| formula | symmetry | method | energy of mixing from MgGa2S2Se2 and MgAl2S2Se2 in the P1 structure [meV/atom] |
|---|---|---|---|
| Mg2Al3GaS4Se4 | #1 | DFT-HSE06 | 0.694 |